First-principles data

Calculations on NaCoCl$_3$ [Cmc2$_1$, orthorhombic] with rev-vdW-DF2 yield an atomic volume of 24.0 Å³/atom.

With AM05, we obtain for Li3La3Pd2PtSi3 [Imm2] (remark: doubtful: it includes the strain energy of another functional's geometry) a formation enthalpy of -0.60 eV per atom.

Calculations on Mg$_2$Cu$_3$Ge [P6$_3$/mmc, hexagonal] with WC yield a formation enthalpy of -0.24 eV per atom.

Calculations on rock-salt zinc oxide (uniaxial strain ε = -1% along [111]) with mBJ (remark: doubtful) yield a directionally averaged hole effective mass (harmonic mean) of 0.931 m0. Experiment gives unstrained ZnO (P63mc) a hole mass of 0.59 m_e (overall value).

Calculations on IrSnS$_4$ [P2/m, monoclinic] with DFT-LDA yield a density of states within about 0.2 eV of the Fermi energy of 0.471 states/eV per atom.

Calculations on MgPd$_2$Ag [P4/mmm, tetragonal] with MACE-MPA-0 (machine-learned potential) yield a lowest optical-branch frequency at the BZ center (negative for an imaginary mode) of 96.22 cm⁻¹.

Calculations on Rb$_2$SrZn$_2$S$_4$ [C2/m, monoclinic] with SevenNet-0 (machine-learned potential) yield a polycrystalline shear modulus in the Voigt-Reuss-Hill approximation of 11.78 GPa, a VRH-averaged elastic modulus E of 30.07 GPa, a ν$_{VRH}$ of 0.277, a polycrystalline longitudinal elastic wave velocity v$_l$ of 3.308 km s⁻¹, a transverse acoustic velocity v$_T$ in polycrystalline form of 1.838 km s⁻¹ and an elastic Debye temperature θ$_D$ of 202.2 K.

Calculations on C$_{10}$H$_6$Cl$_2$N$_2$S$_2$ [P$\bar{1}$, triclinic] (at 2 GPa) with r2SCAN+D3(BJ)-ATM yield a directionally averaged hole effective mass (harmonic mean) of 4.029 m0.